Calculated properties

orthorhombic SiCO4 in C222_1 by hybrid DFT (HSE06) → calculated VBM–CBM gap 8.54 eV
MnFeNi2 in I-4m2, +1.5% uniaxial strain along [100] by DFT-PBEsol (remark: not the ground state) → calculated VBM–CBM gap 0.00 eV
orthorhombic WTaSe4 in Pmmn by DFT-PBEsol → calculated VBM–CBM gap 0.00 eV
SnSi5Ge5C in Pm, +2% uniaxial strain along [100], other dimensions held by DFT-PBEsol → calculated VBM–CBM gap 0.00 eV